DFT results

Compound & Symmetry & System & expt. & Theory & Remark & Result \\
\hline
WPb2 & P6222 & (0001) surface, 7.6 Å film & - & LDA & - & computed band gap 0.00 eV \\
cubic K$_{2}$SiF$_{6}$ & - & rubidium dopant on a potassium site, substitution level 1/8 & - & GGA-PBEsol & doubtful: it includes the strain energy of another functional's geometry & substitution energy 0.01 eV \\
Na$_{2}$Te & Fm$\bar{3}$m & (110)-oriented surface, t$_{film}$ = 10.2 Å & - & GGA-PBEsol & - & surface energy 0.29 J/m² \\
SbPO4 & P21/m & Si substituting for P, 1 in 4 & - & PBE+D3(BJ) & - & substitution energy 0.70 eV \\
ordered In$_{0.5}$Ga$_{0.375}$Al$_{0.125}$N & P$\bar{4}$ & neutral aluminum on the indium site (site 1 of 3), 32-atom host supercell, chemical potentials taken from the elemental phases & - & SevenNet-l3i5 (machine-learned potential) & - & defect formation energy -2.69 eV \\
Sc2InN3 & Immm & Hf substituting for Sc, 1 in 10 & - & LAK & - & computed widest gap near the Fermi level 1.761 eV; computed gap between filled and empty levels 0.000 eV \\
scheelite-type MoSrO$_{4}$ & I4$_{1}$/a & - & formation enthalpy -1561.1 kJ/mol (298 K) & GGA-PBE & - & energy of formation -2.59 eV per atom \\
ordered Hf$_{0.5}$Zr$_{0.5}$C & R$\bar{3}$m & - & - & LDA & - & density of states within about 0.4 eV of the Fermi level 0.142 states/eV per atom \\